Calculated properties

[DFT-r2SCAN] MgInS₂ (Fd3̄m): r.m.s. velocity on the Fermi surface = 5.35 10⁵ m/s, plasma frequency for light polarized along a = 3.60 eV, unscreened plasma frequency along b = 3.60 eV, Drude plasma frequency for E ∥ c = 3.60 eV
[DFT-r2SCAN] In3Sn (Pm-3m): r.m.s. velocity on the Fermi surface = 14.39 10⁵ m/s, plasma frequency for light polarized along a = 9.93 eV, unscreened plasma frequency along b = 9.93 eV, Drude plasma frequency for E ∥ c = 9.93 eV